Simulation summary

Compound; Symmetry; System; Functional; Remark; Substitutional energy [eV]
Au3 In3 Sb1; R-3, no. 148; tin dopant on an indium site, 1 out of 12; r2SCAN; doubtful: it includes the strain energy of another functional's geometry; 0.3
theta-Al2O3; -; germanium dopant on an oxygen site (site 2 of 3), 1 out of 36; SevenNet-0 (machine-learned potential); -; 11.0
Ca2ZrPbO6; R3; Se substituting for O (site 1 of 2), 1 in 24; PBEsol; -; 4.4
Pd3 Ti2; C2/m, no. 12; cadmium dopant on a titanium site, 1 out of 12; PBEsol; -; 0.6
L12 TaRh3; -; vanadium dopant on a tantalum site, 1 out of 8; HSE06; doubtful: it includes the strain energy of another functional's geometry; 1.3
S8 Sn1 Ta1 V2; P2/m, no. 10; indium dopant on a vanadium site (site 2 of 2), 1 out of 4; r²SCAN+D3(BJ); -; 1.8
Ag1 La2 P4 Pd3; C222, no. 21; gold dopant on a palladium site (4-fold site), 1 out of 9; optB86b-vdW; doubtful: it includes the strain energy of another functional's geometry; 0.8
Mo1 Ru3 Si2; P4/mmm, no. 123; platinum dopant on a ruthenium site (13-fold site), 1 out of 12; r2SCAN; -; -0.1
Te1 Zn1; Pmmn, no. 59; gallium dopant on a zinc site (site 1 of 2), 1 out of 12; r2SCAN; doubtful: it includes the strain energy of another functional's geometry; 1.1
O6 Sc3 V1; R-3, no. 148; titanium dopant on a vanadium site (site 2 of 2), 1 out of 4; WC; doubtful: it includes the strain energy of another functional's geometry; -1.9
Al4 Ni2 Rh1 Ru1; P4/mmm, no. 123; cobalt dopant on a ruthenium site, 1 out of 4; MACE-MPA-0 (machine-learned potential); -; 0.5
Sc3Te2S2; P-1; Se substituting for S, 1 in 10; optB88-vdW; doubtful: it includes the strain energy of another functional's geometry; 0.7
NaBC; P63/mmc; Ge substituting for B, 1 in 18; LAK; doubtful: it includes the strain energy of another functional's geometry; 3.7
Al2 Co2 Ir1 Rh1 Ti2; P-4m2, no. 115; hafnium dopant on a titanium site, 1 out of 8; PBEsol; -; 0.2
Cu3 Ir4 O12; Im-3, no. 204; gold dopant on a copper site, 1 out of 6; HSE06; -; 1.6
GaAl4As3Sb2; I-4m2; Ge substituting for Al (site 1 of 2), 1 in 20; r²SCAN+D3(BJ); doubtful: it includes the strain energy of another functional's geometry; 1.6